Calculated properties

[PBEsol] Ca2Ge4Se3S3 (P2/m): average distance from the Ge site to its 6 nearest neighbors = 2.765 angstrom